Computed values

We ran r2SCAN on YHfCu in I4/mmm and found that its absorptive part of the interband relative permittivity at 0.5 eV is 34, its absorptive part of the interband relative permittivity at 0.75 eV is 39, its absorptive part of the interband relative permittivity at 1 eV is 40, its absorptive part of the interband relative permittivity at 1.25 eV is 36, its absorptive part of the interband relative permittivity at 1.5 eV is 22 and its absorptive part of the interband relative permittivity at 2 eV is 17.
We ran r2SCAN on Hf₂Ni₂Bi in P4/mbm and found that its average volume per atom is 17 Å³ per atom.
We ran r2SCAN on La3CoTe in P63/m and found that its avg. spin mag. moment per Co (own + induced) is 2.77 μ_B.
We ran r2SCAN on TiAl in Cmcm and found that its unscreened Drude ħω_p is 4.15 eV, its minimum Drude plasma frequency over polarization directions is 3.03 eV, its energy of the lowest plasmon mode is 16.78 eV, its fraction of incident sunlight absorbed by an opaque specimen is 46 %, its daylight transmittance of a 10 nm film is 26 % and its width of the hyperbolic region is 0.00 eV.
When AmTa₃O₉ in P2₁/m is calculated with r2SCAN, the magnitude of ms(Am) with SOC is 5.30 μ_B.
When CaAg2CoF6 in P21/c is calculated with r2SCAN+U, the elastic constant C46 is 3.3 GPa.
When Tl₂CaMnBr₆ in R3̄ is calculated with r2SCAN+U+rVV10, the average volume per atom is 31 Å³ per atom.
We ran r2SCAN on La6CuAu5 in Immm and found that its Fermi-level DOS projected onto La 5d orbitals (per eV per La atom) is 1.06, its Fermi-level DOS projected onto La 4f orbitals (per eV per La atom) is 0.14, its Fermi-level DOS projected onto Cu 3d orbitals (per eV per Cu atom) is 0.11 and its Fermi-level DOS projected onto Au 5d orbitals (per eV per Au atom) is 0.10.